{"compound": "Zn2MnLa", "space_group": "#123", "system": "ferromagnetically ordered", "method": "PBEsol", "computed energy band gap [eV]": 0.00}
{"compound": "NbHf5C6", "space_group": "#12", "system": "biaxial ε_∥ = -1.2%, (001) plane", "method": "r²SCAN", "lattice parameter a [Å]": 5.570, "unit-cell parameter b [Å]": 9.651, "unit-cell edge length c [Å]": 5.662, "theoretical density [g/cm³]": 12.21, "average nearest-neighbour interatomic distance [Å]": 2.273, "shortest Hf–X distance (X in the first shell) [Å]": 2.288}
{"compound": "Pb2Hg2S3Se", "space_group": "P3m1", "system": "on the lattice of Pb2Cd2S3Se", "method": "HSE06@PBE", "remark": "doubtful: the step to a band edge, which was taken from another method's bands, may not hold here", "computed smallest valence-to-conduction band gap at the same k-point [eV]": 1.060}
{"compound": "PtCo2RuSi8", "space_group": "#160", "method": "PBE", "theoretical density [g/cm³]": 6.209, "average nearest-neighbour interatomic distance [Å]": 2.344, "lattice parameter a [Å]": 3.860, "unit-cell edge length c [Å]": 39.72, "mean distance d_avg of the 8 nearest atoms from the Pt site [Å]": 2.509}
{"compound": "luzonite-type Ga3InAs4", "method": "PBE+D3", "remark": "doubtful; without LO-TO splitting", "highest phonon wavenumber at q = 0 (without LO–TO splitting) [cm-1]": 240}
{"compound": "V2O5", "space_group": "I4/mmm", "system": "at 5 GPa", "method": "r²SCAN", "N(E) within ~0.2 eV of E_F [states/eV per atom]": 0.233}
{"compound": "C40 CrSi2", "system": "-2.4% strain applied along the [0001] axis", "method": "LDA", "elastic strain energy [meV per atom]": 8.728, "uniaxial stress σ (positive in tension) [GPa]": -10.37}
{"compound": "BiSbSe2Te", "system": "two-dimensional structure, uniaxial strain ε_xx = +2%, x ∥ shortest lattice vector", "method": "PBEsol", "average nearest-neighbour interatomic distance [Å]": 2.879, "vertical height h between the lowest and highest atoms [Å]": 7.134, "shortest Te–X distance (X in the first shell) [Å]": 3.131, "maximum first-shell bond length around tellurium [Å]": 3.217, "in-plane transverse strain [%]": -0.609}